Computed values

Calculations on a substitutional Al impurity at the Hg site (Al(Hg)) (site 1 of 4) in CdHg3Te4 (space group Pmm2) (1 in 12) with DFT-r2SCAN (remark: doubtful) yield a substitutional energy of -0.33 eV.
With DFT-PBE, we obtain for In2Al2As3P (space group Fmm2) a unit-cell parameter a of 8.309 Å, a b of 8.337 Å and a c-axis lattice parameter of 11.80 Å.
With DFT-r2SCAN, we obtain for an O3-NaFeO2(11-20) slab (9.2 Å film) (remark: not the ground state) a net spin moment of 1.08 μB/atom.
With DFT-PBEsol, we obtain for the (11-20) surface of Nb2CN (space group R-3m) (6.3 Å film) (remark: doubtful: it includes the strain energy of another functional's geometry) a surface energy of 3.00 J/m².
Calculations on a Ni2GeSi(010) slab (space group P2_1/m) (5.1 Å film) with DFT-PBEsol yield a surface energy of 1.88 J/m².
Calculations on a substitutional Eu impurity at the Rb site (Eu(Rb)) (next to 4 As, 4 Ca, 4 Rb and 2 Sb) in Rb2Ca2AsSb (space group P4mm) (under +1.5% of biaxial strain in the (001) plane, 1 in 8) with DFT-PBEsol yield a computed largest energy gap near the Fermi level of 0.804 eV and a computed energy separation between the highest filled and lowest empty states of 0.000 eV.
Calculations on a substitutional Ba impurity at the K site (Ba(K)) in KNO3 (space group R3m) (1 in 7) with DFT-PBE (remark: doubtful: it relaxed to a cell whose proportions differ from the given one's by over 8%) yield a substitutional energy of -0.96 eV.
With DFT-PBEsol, we obtain for Cu substituting for Zn (site 2 of 2) in MgZnO2 (space group P3m1) (1 in 8) a substitutional energy of 2.60 eV.
Calculations on Zn2SeTe (space group P3m1) with DFT-PBE yield a unit-cell parameter a of 4.211 Å and a c-axis lattice parameter of 20.74 Å.
With AM05, we obtain for TaNbP2O10 (space group P4mm) (remark: doubtful: it includes the strain energy of another functional's geometry) a formation energy of -2.50 eV per atom.
Calculations on beta-quartz GeO2 (space group P6_222) with SevenNet-0+D3(BJ) (machine-learned potential) yield a formation energy of -1.62 eV per atom. Experiment gives GeO2 (phase not stated) a formation enthalpy of -538 kJ/mol, or -1.86 eV/atom (298 K).
With rev-vdW-DF2, we obtain for a neutral Hf vacancy (next to 3 N) in Hf4Al2CN (space group P-3m1) (32-atom cell, from the pure elements) (remark: doubtful: it includes the strain energy of another functional's geometry) a defect formation enthalpy ΔH_f of 3.32 eV.
With r²SCAN+D4, we obtain for a two-dimensional crystal of Bi2In2As3Br3 (space group Cm) (1 layer) (remark: doubtful: it includes the strain energy of another functional's geometry) a formation energy of -0.41 eV per atom.
With r²SCAN+rVV10, we obtain for an YAuGe(11-20) slab (space group P6_3mc) (8.8 Å film) (remark: doubtful: it includes the strain energy of another functional's geometry) a surface energy of 1.62 J/m².
Calculations on a two-dimensional crystal of GaTeCl with DFT-r2SCAN yield an ionization potential of 6.88 eV.
With MACE-MPA-0 (machine-learned potential), we obtain for a neutral Si vacancy in SnGe6Si (space group P3m1) (32-atom cell, from the pure elements) a defect formation enthalpy ΔH_f of 0.42 eV.
Calculations on a D022 NbAl3(100) slab (5.8 Å film) with DFT-PBEsol yield a surface energy of 2.20 J/m².
Calculations on Fe3Ni2 (space group C2/m) with DFT-PBE yield a density of electronic states g(E) within roughly 0.4 eV on either side of the Fermi level of 0.942 states/eV per atom, a spin polarization near the Fermi level of -38.98 % and a maximum site-projected spin moment of 2.622 μ_B. Measurements on Fe0.6Ni0.4 (alloy, Fm-3m) find an ordered moment of 2.44 μB (polycrystal, for Fe, 298 K, disordered, neutron scattering).
With PBE+D3(BJ), we obtain for neutral Ga on the Sb site (Ga(Sb)) (next to 3 Al and 1 Ga) in GaAl5As4Sb2 (space group P1) (24-atom cell, from the pure elements) (remark: doubtful: it includes the strain energy of another functional's geometry) a defect formation enthalpy ΔH_f of 1.54 eV.
With PET-OMat-S (machine-learned potential), we obtain for Ta2NbC3 (space group P-3m1) a volume of 11.3 A^3/atom.
Calculations on a substitutional Pb impurity at the Sc site (Pb(Sc)) in zinc-blende ScN (1 in 16) with DFT-PBE (remark: doubtful: it includes the strain energy of another functional's geometry) yield a substitutional energy of 5.37 eV.
With DFT-r2SCAN, we obtain for a monoclinic HfO2(001) slab (13.2 Å film) a computed band-gap energy of 4.27 eV. In experiments on bulk HfO2 (monoclinic, P21/c), the band gap is 5.7 eV.
Calculations on the (010) surface of demicheleite-(I) (BiSI) (space group Pnma) (8.4 Å film) with BLYP yield an ionization potential of 5.54 eV. Experimentally, BiSI (Pnma) has an ionisation energy of 6.1 eV (approximate; BiOI contamination observed on sample surface).
Calculations on a substitutional N impurity at the O site (N(O)) (4-fold site) in KNaTa2O6 (space group P4/mmm) (1 in 24) with DFT-HSE06 (remark: doubtful) yield a computed largest energy gap near the Fermi level of 1.995 eV.